Computed values

Crystal; Case; Functional; Remark; Result
gaseous RuI2; name: ruthenium diiodide; B2GP-PLYP-D3(BJ)//ωB97X-D3(BJ); not checked against measurements; "vertical ionization potential 8.76 eV; adiabatic electron affinity EA_ad 2.98 eV"
gaseous SiMe(OEt)2; name: diethoxo(methyl)silicon; PBE0-D3(BJ)//ωB97X-D3(BJ); not checked against measurements; "vertical ionization potential 7.29 eV; IE_ad 5.82 eV; EA (vertical) 0.34 eV; adiabatic electron affinity EA_ad 1.03 eV; E(neutral) − E(anion) at the anion's equilibrium geometry 1.80 eV"
gaseous BCl(OtBu); name: (tert-butoxo)chloroboron; B2GP-PLYP-D3(BJ)//ωB97X-D3(BJ); not checked against measurements; "vertical ionization potential 7.84 eV; IE_ad 6.00 eV; EA (vertical) 0.21 eV; AEA (anion consists of loosely bound fragments) 1.19 eV; anion VDE (anion is a weakly bound complex of fragments) 4.36 eV"
gaseous WF; name: tungsten monofluoride; PBE0-D3(BJ)//ωB97X-D3(BJ); "not checked against measurements; includes a large, rough spin-orbit shift"; "vertical ionization potential 8.32 eV; IE_ad 8.08 eV"
gaseous GeFI2; name: fluorodiiodogermyl radical; CCSD(T)//ωB97X-D3(BJ); not checked against measurements; "vertical ionization potential 8.74 eV; IE_ad 8.00 eV; adiabatic electron affinity EA_ad 3.78 eV"
gaseous WOBr; name: bromooxotungsten; B2GP-PLYP-D3(BJ)//ωB97X-D3(BJ); not checked against measurements; "vertical ionization potential 8.84 eV; IE_ad 8.25 eV; EA (vertical) 1.77 eV"
gaseous W(PH3); name: (phosphine)tungsten; r2SCAN-D4//ωB97X-D3(BJ); "not checked against measurements; includes a large, rough spin-orbit shift; a ground state's spin is unsure; the neutral has a lower form"; "vertical ionization potential 5.87 eV; IE_ad 5.87 eV"
gaseous SiCp; name: (cyclopentadienyl)silicon; ωB97M-V//ωB97X-D3(BJ); not checked against measurements; "vertical ionization potential 5.77 eV; IE_ad 4.77 eV"
gaseous GaMe2(OiPr); name: isopropoxodimethylgallium; PBE0-D3(BJ)//ωB97X-D3(BJ); not checked against measurements; "vertical ionization potential 9.19 eV; IE_ad 8.41 eV; adiabatic electron affinity EA_ad 0.07 eV; E(neutral) − E(anion) at the anion's equilibrium geometry 0.99 eV"
gaseous AlMe2(OMe); name: methoxodimethylaluminium; CCSD(T)//ωB97X-D3(BJ); not checked against measurements; "vertical ionization potential 9.96 eV; IE_ad 9.11 eV"
gaseous Si(NH2)(OMe)2; name: amidodimethoxosilicon; r2SCAN-D4//ωB97X-D3(BJ); not checked against measurements; "vertical ionization potential 7.58 eV; IE_ad 5.95 eV; EA (vertical) 0.23 eV; adiabatic electron affinity EA_ad 1.01 eV; E(neutral) − E(anion) at the anion's equilibrium geometry 1.87 eV"
gaseous OF; name: oxygen monofluoride; r2SCAN-D4//ωB97X-D3(BJ); not checked against measurements; "vertical ionization potential 12.75 eV; EA (vertical) 1.53 eV; E(neutral) − E(anion) at the anion's equilibrium geometry 2.29 eV"
gaseous Nb(NtBu)F3; name: (tert-butylimido)trifluoroniobium; PBE0-D3(BJ)//ωB97X-D3(BJ); not checked against measurements; "vertical ionization potential 9.85 eV; IE_ad 9.21 eV; adiabatic electron affinity EA_ad 0.78 eV; E(neutral) − E(anion) at the anion's equilibrium geometry 1.91 eV"
gaseous Rh(cod); name: (1,5-cyclooctadiene)rhodium; ωB97M-V//ωB97X-D3(BJ); not checked against measurements; "vertical ionization potential 6.00 eV; IE_ad 5.95 eV"
gaseous RhCp2; name: bis(cyclopentadienyl)rhodium; ωB97M-V//ωB97X-D3(BJ); not checked against measurements; "vertical ionization potential 5.04 eV; IE_ad 4.87 eV; adiabatic electron affinity EA_ad 0.36 eV; E(neutral) − E(anion) at the anion's equilibrium geometry 0.90 eV"
gaseous Mo(PMe3); name: (trimethylphosphine)molybdenum; r2SCAN-D4//ωB97X-D3(BJ); "not checked against measurements; a ground state's spin is unsure"; "vertical ionization potential 5.12 eV; IE_ad 4.99 eV; EA (vertical) 0.04 eV; adiabatic electron affinity EA_ad 0.05 eV"